Crystal & Symmetry & Case & Functional & Remark & Result \\
\hline
the reaction Ir(hfac)(CO)* → Ir(CO)* + hfac* on Ir(211) & - & hfac: hexafluoroacetylacetonate & rev-vdW-DF2 & this method puts whole depositions too far uphill & ΔE of reaction with adsorbates at infinite separation -0.36 eV \\
gas-phase dissociative ionization e⁻ + GeMe3(vinyl) → GeMe3 + C2H3⁺ + 2 e⁻ & - & - & PBE0-D3(BJ)//ωB97X-D3(BJ) & not checked against measurements & thermochemical reaction threshold ΔE(0 K) 12.36 eV \\
NH$_{2}$/NH-terminated amorphous Si$_{3}$N$_{4}$ (4.3 NH$_{2}$/nm², 4.3 NH/nm²) & - & RuO4 adsorbed on a full inhibitor layer of octylphosphonic acid (bound by OctPO3H2 + NH2* → PC8H18O3* + NH3; 4.3 per nm²), cell footprint 1.16 nm², gas pressure set to 10 Pa & transition-state theory on optB88-vdW//r2SCAN+rVV10 & not checked against measurements; one patch of a glass that a learned potential made; the slab has a lower form; with estimated vibrations & log10 θ$_{mol}$,eq (fractional, non-reactive) at 250 °C -7.6 \\
gas-phase reaction of PtCl2(CO)2 with H2 giving the oxidative-addition product PtH2Cl2(CO)2 & - & - & PBE0-D3(BJ)//ωB97X-D3(BJ) & the same calculation in ωB97M-V missed its lab check on activation energies & enthalpy of activation at 298 K (singlet pathway, from separated reactants) 133.1 kJ mol⁻¹ \\
a vacancy of Ti in amorphous Ti35Al15N50 & - & mean over sites & r²SCAN & not checked against measurements; a learned potential made the glass; sites were chosen for an easy hop of the host's atom & vacancy hopping barrier through exchange with a neighbouring Ti atom 0.61 eV \\
oxygen interstitial defect in amorphous In-Ga-Zn oxide of metal composition In:Ga:Zn = 4:1:1 & - & at a site where it rests at charge 0 as a peroxide ion, with O bonded to In at 2.15 Å, In at 2.37 Å, and O bonded to In at 2.15 Å, In at 2.28 Å, In at 2.38 Å, Fermi level at the conduction band minimum, against ½O2 & r²SCAN & a learned potential made the glass; not checked against measurements, and a related check on crystals missed; one site in one model & energy of formation for charge state 0 0.63 eV; energy of formation for charge state -2 -0.14 eV \\
V_O in amorphous In-Zn-O (In:Zn = 1:3 at. ratio) & - & model 4 (153 atoms/cell) & HSE06 (relaxed in HSE06) & a learned potential made the glass; not checked against measurements; the RPA puts such levels lower in energy & energy separation E$_{C}$ − E$_{T}$ for the +2/0 transition between the lowest-energy sites of the two charge states -0.23 eV \\
Ru(cymene)(tmm) adsorbed on Ru(0001) precovered with 5.0 H per nm² & - & 1.59 nm² cell, cymene: p-cymene, tmm: trimethylenemethane & rev-vdW-DF2 & this method missed its lab check on clean surfaces; the search may have missed a lower arrangement of the layer & adsorption energy (negative values indicate binding) -1.64 eV; shift in adsorption energy vs. the clean surface (positive if weaker) 0.16 eV \\
NTi & Fm$\bar{3}$m & I$_\text{i}$ center, lowest-energy site, I kicks out N and occupies its site, I coordinated by 6 Ti and 13 N, host N displaced off-lattice, I referenced to gas-phase I2 & RPBE on rescaled r2SCAN geometries & not checked against measurements; the small cell strains the interstitial, raising its energy & solution energy E$_{sol}$ excluding zero-point energy 14.11 eV; solution energy including r2SCAN zero-point energy 14.15 eV \\
addition of one C$_{6}$H$_{12}$NO$_{4}$⁻ ligand to [Cu(H$_{2}$O)$_{4}$]⁺ in water to form neutral [Cu(C$_{6}$H$_{12}$NO$_{4}$)(H$_{2}$O)] with loss of 3 H$_{2}$O & - & ligand, in any protonation state: bicinate & LC-ωPBE-D3(BJ)/SMD//B3LYP-D4 with no outer waters & the same calculation in ωB97M-V/SMD missed its lab check; the method's mean absolute error on like measurements is 8.8 log units & decadic logarithm of the complexation constant at 25 °C 12.5 \\
clean (110) surface of molybdenum & - & reaction [C5H14NSi]* + Mo(MeCp)(CO)2(NO) → MeCp* + [C5H14NSi]Mo(CO)2(NO)* (Mo(MeCp)(CO)2(NO) = dicarbonyl(methylcyclopentadienyl)(nitrosyl)molybdenum) at a full inhibitor layer of (dimethylamino)trimethylsilane (bound by SiMe3(NMe2) → SiC5H14N* + ½ H2; 2.0 per nm²), supercell area of 1.54 nm² & optB88-vdW//r2SCAN+rVV10 & not checked against measurements & ΔE$_{rxn}$ (separated reactants → adsorbed products) 0.96 eV \\
gas-phase reaction WCl5I → WCl5 + I & - & - & a collision-limit estimate on ωB97M-V//PBE0-D3(BJ) & not checked against measurements; unsure, as CCSD(T) disagrees; spin-orbit coupling is treated only roughly; at the collision or kT/h limit & upper-bound log10 k(p→∞) at 200 °C, with k in s⁻¹ 13.0; upper-bound log10 k(p→∞) at 300 °C, with k in s⁻¹ 13.1; upper-bound log10 k(p→∞) at 400 °C, with k in s⁻¹ 13.1 \\
Al3Sc & Pm-3m & Al vacancy at the antiphase boundary on (111), with a shift of 1/2[1-10], relative to its site in the bulk & r2SCAN (VASP) & not checked against measurements & segregation energy at a site with 8 aluminum and 4 scandium neighbours, 1.1 Å from the fault centre 0.277 eV; segregation energy at a site with 9 aluminum and 3 scandium neighbours, 1.1 Å from the fault centre -0.313 eV; segregation energy at a site with 4 scandium and 8 aluminum neighbours, 3.5 Å from the fault centre 0.161 eV; segregation energy at a site with 4 scandium and 8 aluminum neighbours, 10.6 Å from the fault centre 0.002 eV \\
C$_{2}$H$_{4}$(ads) on Mo$_{5}$Si$_{3}$(110) with Si termination & - & - & r2SCAN+rVV10//rev-vdW-DF2 & the same calculation in rev-vdW-DF2 missed its lab check on binding energies & harmonic Gibbs free energy of adsorption at 10 Pa and 200 °C -0.37 eV; harmonic Gibbs free energy of adsorption at 10 Pa and 300 °C -0.12 eV; harmonic Gibbs free energy of adsorption at 10 Pa and 400 °C 0.12 eV \\
interstitial O in amorphous In-Ga-Zn oxide (In:Ga:Zn = 2:3:1) & - & at a site where it rests at charge 0 as a peroxide ion, with O bonded to Ga at 2.11 Å, In at 2.20 Å, In at 2.54 Å, and O bonded to Ga at 2.16 Å, In at 2.17 Å, In at 2.48 Å & HISS & a learned potential made the glass; not checked against measurements, and a related check on crystals missed; one site in one model; includes a lasting rearrangement of the glass & (2-/0) level's depth below the conduction band minimum 1.82 eV; (2-/0) level relative to the valence band maximum 1.97 eV \\
gaseous Co(CO)2(NO)(py) & - & py: pyridine & PBE0-D3(BJ) & - & distance from the central Co to the ligand C atom 1.798 angstrom; shortest centre–ligand Co–N bond length 1.686 angstrom; longest Co–N coordination distance at the Co center 2.048 angstrom; IAO partial charge of the central Co atom 0.75 e; q$_{Bader}$(Co), central atom 0.80 e \\